First-principles data

Task: estimate the r²SCAN+D3(BJ) result for Ta2NbSi3C6 (No. 156).
Answer: density of electronic states g(E) within roughly 0.4 eV on either side of the Fermi level 0.316 states/eV per atom

Q: What does r²SCAN give for Ag3AuSn (No. 8)?
A: The density of electronic states g(E) within roughly 0.4 eV on either side of the Fermi level is 0.263 states/eV per atom, the maximum zone-centre vibrational frequency of the computational cell is 136.4 1/cm and the energy relative to the composition-weighted average of Ag4Sn and Au4Sn in their I4/m forms is -36.10 meV atom⁻¹.

In experiments on Ni3Fe (Pm-3m), the ordered moment is 3 μB (for Fe, ordered alloy, approximate value, neutron scattering).
Q: What does PBEsol+SOC give for L12 Ni3Fe?
A: The density of electronic states g(E) within roughly 0.4 eV on either side of the Fermi level is 0.913 states/eV per atom, the maximum site-projected spin moment is 2.856 μ_B and the max. abs. orbital moment on a single atom is 0.056 μ_B.

Q: What does PBEsol give for V2ReCuAs2 (No. 74)?
A: The density of electronic states g(E) within roughly 0.4 eV on either side of the Fermi level is 0.538 states/eV per atom and the maximum zone-centre vibrational frequency of the computational cell is 331.1 1/cm.

Q: What does r²SCAN give for cobalt digermanide (CoGe2) (No. 64)?
A: The density of electronic states g(E) within roughly 0.4 eV on either side of the Fermi level is 0.390 states/eV per atom.

Q: What does PBEsol give for CoWMo6 (C2/m) (remark: not the ground state)?
A: The density of electronic states g(E) within roughly 0.4 eV on either side of the Fermi level is 0.847 states/eV per atom, the DOS spin polarization near E_F is -10.04 %, the G_Hill is 115.6 GPa, the E_Hill is 303.6 GPa, the maximum zone-centre vibrational frequency of the computational cell is 267.7 1/cm and the maximum site-projected spin moment is 1.375 μ_B.

Q: What does AM05 give for platinum (Pt)?
A: The density of electronic states g(E) within roughly 0.4 eV on either side of the Fermi level is 1.516 states/eV per atom.

Task: estimate the PBEsol result for K2AuBr3Cl (No. 38).
Answer: density of electronic states g(E) within roughly 0.4 eV on either side of the Fermi level 0.294 states/eV per atom, G_Hill 6.83 GPa, E_Hill 17.42 GPa, maximum zone-centre vibrational frequency of the computational cell 240.0 1/cm, ν_H 0.275 and longitudinal acoustic velocity (polycrystalline average) 2.324 km/s

Task: estimate the WC result for Pt3RhCu2Al6 (No. 107).
Answer: density of electronic states g(E) within roughly 0.4 eV on either side of the Fermi level 0.348 states/eV per atom

Task: estimate the PBEsol result for TaTiMo10 (No. 2).
Answer: density of electronic states g(E) within roughly 0.4 eV on either side of the Fermi level 0.543 states/eV per atom

Task: estimate the r²SCAN-L result for NbCo2B2 (No. 69).
Answer: density of electronic states g(E) within roughly 0.4 eV on either side of the Fermi level 0.628 states/eV per atom

Task: estimate the PBEsol+SOC result for LaNi2Si2 (I4/mmm).
Answer: density of electronic states g(E) within roughly 0.4 eV on either side of the Fermi level 0.808 states/eV per atom

Task: estimate the HSEsol result for SrCaNb2B8 (Immm).
Answer: density of electronic states g(E) within roughly 0.4 eV on either side of the Fermi level 0.238 states/eV per atom

Task: estimate the LDA result for Zr2NiAl8 (P4/mmm).
Answer: density of electronic states g(E) within roughly 0.4 eV on either side of the Fermi level 0.382 states/eV per atom

Task: estimate the SG4 result for Ti3Nb3C4N2 (No. 99).
Answer: density of electronic states g(E) within roughly 0.4 eV on either side of the Fermi level 0.366 states/eV per atom

Task: estimate the r²SCAN+D3(BJ) result for 1T-palladium disulfide.
Answer: density of electronic states g(E) within roughly 0.4 eV on either side of the Fermi level 0.301 states/eV per atom

Task: estimate the LDA result for BaRa3Pd2O6 (No. 5).
Answer: density of electronic states g(E) within roughly 0.4 eV on either side of the Fermi level 0.245 states/eV per atom

Task: estimate the r²SCAN result for Pd2InGaSn2 (No. 115).
Answer: density of electronic states g(E) within roughly 0.4 eV on either side of the Fermi level 0.359 states/eV per atom, maximum zone-centre vibrational frequency of the computational cell 186.4 1/cm and energy relative to the composition-weighted average of PdInSn and PdGaSn in their F-43m forms 8.043 meV atom⁻¹

Task: estimate the r²SCAN result for CuRhAl2 (No. 123).
Answer: density of electronic states g(E) within roughly 0.4 eV on either side of the Fermi level 0.344 states/eV per atom and maximum zone-centre vibrational frequency of the computational cell 345.1 1/cm

Task: estimate the PBEsol result for ordered Hf1.5Ti1.5In (No. 21) (remark: doubtful: the average over energy may be far from the value at the Fermi level itself, and can even change the other way).
Answer: density of electronic states g(E) within roughly 0.4 eV on either side of the Fermi level 0.998 states/eV per atom

Task: estimate the r²SCAN result for hexagonal PtPb.
Answer: density of electronic states g(E) within roughly 0.4 eV on either side of the Fermi level 0.452 states/eV per atom and maximum zone-centre vibrational frequency of the computational cell 160.9 1/cm

Q: What does rev-vdW-DF2 give for enargite Cu3AsS4 (-0.5% equibiaxial strain in (100))?
A: The density of electronic states g(E) within roughly 0.4 eV on either side of the Fermi level is 0.190 states/eV per atom.

Q: What does r²SCAN give for Co4Ni4AsP3 (No. 107) (2.5 GPa)?
A: The density of electronic states g(E) within roughly 0.4 eV on either side of the Fermi level is 0.348 states/eV per atom.

Task: estimate the HSE06 result for Sr2GaSi (No. 5).
Answer: density of electronic states g(E) within roughly 0.4 eV on either side of the Fermi level 0.329 states/eV per atom